Computed values

YRh4P3 (P4/mmm) / PBEsol / DOS near E_F (about ±0.2 eV): 0.433 states/eV per atom / Voigt–Reuss–Hill shear modulus: 90.58 GPa / E_VRH: 236.8 GPa / elastic stiffness constant C11: 306.7 GPa / elastic stiffness constant C12: 161.4 GPa / elastic stiffness constant C13: 139.8 GPa
AgCuSb (F-43m) / LDA / DOS near E_F (about ±0.2 eV): 0.340 states/eV per atom / average band velocity magnitude at E_F: 9.703 10⁵ m/s
YZrCu2Ga2 (P-6m2) / r²SCAN-L / DOS near E_F (about ±0.2 eV): 0.787 states/eV per atom
Mg3CuAl3Ge2 (P-62m) / revTPSS / DOS near E_F (about ±0.2 eV): 0.303 states/eV per atom
TaNiCuZn (F-43m) / r²SCAN-L / DOS near E_F (about ±0.2 eV): 0.398 states/eV per atom / average band velocity magnitude at E_F: 3.652 10⁵ m/s
Sr2Pd (I4/mmm) / PBEsol (remark: doubtful) / DOS near E_F (about ±0.2 eV): 0.613 states/eV per atom / average band velocity magnitude at E_F: 3.811 10⁵ m/s
AgZn3 (I4/mmm) / HSE03+SOC / DOS near E_F (about ±0.2 eV): 0.284 states/eV per atom
CuSi (Immm) / GAM / DOS near E_F (about ±0.2 eV): 0.256 states/eV per atom / average band velocity magnitude at E_F: 8.189 10⁵ m/s
Lu2Ga (I4/mmm) / optPBE-vdW / DOS near E_F (about ±0.2 eV): 0.779 states/eV per atom / average band velocity magnitude at E_F: 3.276 10⁵ m/s
manganese gallate (P-3m1) / TASK (remark: not the ground state) / DOS near E_F (about ±0.2 eV): 0.205 states/eV per atom / spin polarisation in the vicinity of the Fermi level: 88.24 % / largest local spin magnetic moment μ_spin: 4.550 μ_B [expt.: MnGa2O4 (cubic, Fd-3m): ordered moment = 3.6 μB (for Mn, 4.2 K)]
FeRh2Sb (I4/mmm) / r2SCAN / DOS near E_F (about ±0.2 eV): 0.531 states/eV per atom / average band velocity magnitude at E_F: 4.211 10⁵ m/s / spin polarisation in the vicinity of the Fermi level: -42.61 % / largest local spin magnetic moment μ_spin: 3.223 μ_B
MgTiAuPd (F-43m) / TM / DOS near E_F (about ±0.2 eV): 0.816 states/eV per atom / average band velocity magnitude at E_F: 3.804 10⁵ m/s
Ca2Pd3Zn (R-3m) / r2SCAN / DOS near E_F (about ±0.2 eV): 0.296 states/eV per atom / unscreened plasma energy averaged over polarisation directions: 4.370 eV / Drude ħω_p (ab-plane component): 3.977 eV / free-carrier plasma energy in the c direction: 5.065 eV / directionally averaged resistivity–mean free path product: 18.21 10⁻¹⁶ Ω m² / in-plane ρλ product: 20.55 10⁻¹⁶ Ω m²
ordered Hf0.2Zr0.8 (Immm) / LDA (remark: doubtful: the cells may differ in a second way, such as a distortion that only some of them made, so their differences needn't come from the stated change) / DOS near E_F (about ±0.2 eV): 0.936 states/eV per atom
ordered VMo0.75W0.25 (Fmmm) / r²SCAN+rVV10 / DOS near E_F (about ±0.2 eV): 0.892 states/eV per atom
Sn2PbSi (P3m1), at 4.5 GPa / r²SCAN+SOC / DOS near E_F (about ±0.2 eV): 0.158 states/eV per atom